Within PBEsol + dilute-defect thermodynamics, Ta2Si (I4/mcm) (0.2 at.% excess Ta) (remark: the same calculation in r2SCAN missed its lab check on diffusion in compounds) is found to have a Q_eff for basal-plane diffusion via Ta vacancies at 300 °C, E_f + E_m of 6.77 eV, a Q_2V,eff (⟂ c, 300 °C), E_f,2V + E_m,2V of 5.53 eV and an effective activation energy for Ta interstitial-mediated diffusion in the basal plane at 300 °C (formation + migration) of 7.49 eV.